Simulation summary

CdAsP (P41212), temperature: 300
functional: DFT (r2SCAN)
Γ_4ph/Γ_total of heat-carrying phonons at 300 K (r2SCAN, BTE): 8.8 %
r2SCAN BTE mean free path Λ50 at 50% thermal conductivity accumulation at 300 K: 208.9 nm

BeV4Se7S (R3m), temperature: 300
functional: DFT (r2SCAN)
Γ_4ph/Γ_total of heat-carrying phonons at 300 K (r2SCAN, BTE): 2.1 %
r2SCAN BTE mean free path Λ50 at 50% thermal conductivity accumulation at 300 K: 143.5 nm

vanadium monoxide (VO) (Pbcm), temperature: 300, grain: 2
functional: DFT (r2SCAN)
Γ_4ph/Γ_total of heat-carrying phonons at 300 K (r2SCAN, BTE): 3.3 %
r2SCAN BTE mean free path Λ50 at 50% thermal conductivity accumulation at 300 K: 90.6 nm